DFT results

PBEsol on rescaled r2SCAN geometries gives P trapped at a vacancy of N in TaN (P-62m) (P next to 5 Ta and 2 N) (remark: not checked against measurements; the small cell strains the interstitial, raising its energy) an interstitial P–vacancy binding energy without zero-point correction (positive = attractive) of 3.91 eV and an energy released when the vacancy captures an interstitial P atom (positive if exothermic, with r²SCAN zero-point correction) of 3.91 eV.
RPBE gives P trapped at a vacancy in Co (P63/mmc) (ferromagnetic, P next to 12 Co) (remark: not checked against measurements) an interstitial P–vacancy binding energy without zero-point correction (positive = attractive) of 4.12 eV and an Eb of interstitial P to the vacancy (with ZPE, Eb > 0 for attraction) of 4.17 eV.
r2SCAN+rVV10 on rescaled r2SCAN geometries gives phosphorus trapped by the ruthenium vacancy in ruthenia (P4₂/mnm, #136) (P adjacent to 6 O) (remark: not checked against measurements; run without spin, though r2SCAN would give the crystal moments) an interstitial P–vacancy binding energy without zero-point correction (positive = attractive) of 5.86 eV and an energy released when the vacancy captures an interstitial P atom (positive if exothermic, with r²SCAN zero-point correction) of 5.90 eV.